Simulation summary

[r2SCAN+rVV10] zinc-blende-type AlN alloyed with Sr and Ti at cation fractions of 16.7% and 16.7%, respectively, stress-free, one quasi-random Al32Sr8Ti8N48 cell: effective coordination number (ECN) of N = 3.4, mean interatomic distance from N to its bonded neighbors = 1.919 Å
[r2SCAN+rVV10] (Ga, Gd) co-doped layered hexagonal AlN with 16.7% Ga and 16.7% Gd on the cation sites, layers held flat, stress-free, one quasi-random Al32Ga8Gd8N48 cell: effective coordination number (ECN) of N = 3.9, mean interatomic distance from N to its bonded neighbors = 1.985 Å
[r2SCAN+rVV10] h-BN-like Al₀.₇₅Sc₀.₂₅N with 6.25% Zr and 2.08% compensating vacancies on the cation sublattice, constrained to be planar, clamped to the wurtzite phase's (0001) plane at +1% biaxial strain, one quasi-random Al32Sc12Zr3N48 cell: effective coordination number (ECN) of N = 3.8, mean interatomic distance from N to its bonded neighbors = 1.936 Å
[r2SCAN+rVV10] polar orthorhombic Hf₀.₅Zr₀.₅O₂ (Pca2₁) with N on 3.12% of anion sites, charge-compensated by vacancies on 1.56% of O sites, (111) film at -2% biaxial strain, one quasi-random Hf16Zr16O61N2 cell: effective coordination number (ECN) of N = 3.9, mean interatomic distance from N to its bonded neighbors = 2.122 Å
[r2SCAN+rVV10] (Zn, W) co-doped layered hexagonal GaN with 37.5% Zn and 12.5% W on the cation sites, layers held flat, stress-free, one quasi-random Ga24Zn18W6N48 cell (remark: an electronic state is unsure): effective coordination number (ECN) of N = 3.6, mean interatomic distance from N to its bonded neighbors = 1.963 Å
[r2SCAN+rVV10] h-BN-like bulk Al₀.₆₇Sc₀.₃₃N (layers kept flat) with 8.33% cation-site Ti and 8.33% anion-site C substitution, stress-free, one quasi-random Al28Sc16Ti4C4N44 cell: effective coordination number (ECN) of N = 4.5, mean interatomic distance from N to its bonded neighbors = 2.023 Å, effective coordination number (ECN) of C = 4.7, mean interatomic distance from C to its bonded neighbors = 2.062 Å
[r2SCAN+rVV10] rock salt GaN with Be on 4.17% of the cation sites and Si on 4.17% of the cation sites, stress-free, one quasi-random Ga44Be2Si2N48 cell: effective coordination number (ECN) of N = 5.6, mean interatomic distance from N to its bonded neighbors = 2.070 Å
[r2SCAN+rVV10] (Si, C)-codoped rock-salt Al₀.₆₇Sc₀.₃₃N with 8.33% of the cations replaced by Si and 8.33% of the anions by C, stress-free, one quasi-random Al28Sc16Si4C4N44 cell: effective coordination number (ECN) of N = 5.5, mean interatomic distance from N to its bonded neighbors = 2.075 Å, effective coordination number (ECN) of C = 4.7, mean interatomic distance from C to its bonded neighbors = 2.058 Å
[r2SCAN+rVV10] (Be, Zr)-codoped GaN in the rocksalt structure (8.33% and 8.33% of cation sites, respectively), stress-free, one quasi-random Ga40Be4Zr4N48 cell: effective coordination number (ECN) of N = 5.2, mean interatomic distance from N to its bonded neighbors = 2.068 Å
[r2SCAN+rVV10] wurtzite AlN with In on 16.7% of the cation sites and La on 16.7% of the cation sites, stress-free, one quasi-random Al32In8La8N48 cell: effective coordination number (ECN) of N = 3.3, mean interatomic distance from N to its bonded neighbors = 1.954 Å
[r2SCAN+rVV10] (Be, Hf)-codoped GaN in the rocksalt structure (4.17% and 4.17% of cation sites, respectively), stress-free, one quasi-random Ga44Be2Hf2N48 cell: effective coordination number (ECN) of N = 5.6, mean interatomic distance from N to its bonded neighbors = 2.088 Å